Computed values

Task: estimate the r²SCAN result for tetragonal BaScMg2 [#123].
Answer: width of hyperbolic range 0.00 eV and mean interband ε2 from 800 to 2500 nm 32

Task: estimate the r²SCAN result for tetragonal Pd7BiTe2 [#139].
Answer: bulk modulus 122 GPa

Task: estimate the r²SCAN result for tetragonal Pd3Pt2 [#139].
Answer: electrons per atom (filled shells, Pd 4d) 9.2, band centre from the Fermi level (filled shells, Pd 4d) -2.73 eV, electrons per atom (filled shells, Pt 5d) 8.9 and band centre from the Fermi level (filled shells, Pt 5d) -3.12 eV

Task: estimate the r²SCAN result for orthorhombic Y3Rh [#62].
Answer: volume 27 Å³/atom

Q: What does r2SCAN+rVV10 give for RbCaAlS3 [Cmcm]?
A: The energy above hull is 75 meV/atom, the cohesive energy is 4.45 eV/atom and the density is 2.61 g/cm³.

Task: estimate the r2SCAN+rVV10 shifted to the HSE06 gap result for rhombohedral KTl2SbBr6 [#146].
Answer: refractive index at 589 nm (across c) 2.22 and refractive index at 589 nm (along c) 2.18

Q: What does r²SCAN give for Zr3TaPd12 [P4/mmm]?
A: The resistivity times mean free path along worst axis is 47.5 ×10⁻¹⁶ Ω m² and the spin polarisation of current is 6 %.

Task: estimate the r²SCAN result for monoclinic ordered NbGa0.5Al0.5 [#11].
Answer: interband ε2 (0.5 eV) 51, interband ε2 (0.75 eV) 44, interband ε2 (1 eV) 34, interband ε2 (1.25 eV) 30, interband ε2 (1.5 eV) 26 and interband ε2 (2 eV) 20

Q: What does r2SCAN+rVV10 give for PaGeSe3 [Pmc21]?
A: The electron mass within layers is 2.0 m_e, the electron density of states mass is 5.2 m_e, the effective density of conduction states at 300 K is 3e+20 per cm³, the distance to the next conduction band of its spin is 0.00 eV, the hole mass is 1.2 m_e and the hole mass within layers is 0.89 m_e.

Task: estimate the r²SCAN result for orthorhombic Ca6Pd5Pt [#65].
Answer: volume 21 Å³/atom

Q: What does r²SCAN give for orthorhombic Pd3In2Sb [#63]?
A: The formation energy is -0.5 eV/atom.

Task: estimate the r²SCAN result for tetragonal TiCu5Zn2 [#139].
Answer: mean Bader charge (Ti) 1.39 e, mean Bader charge (Cu) -0.33 e and mean Bader charge (Zn) 0.13 e